Within r2SCAN+U, TcVF₇ in P4/m is found to have a volume per atom of 17.6 Å³ per atom.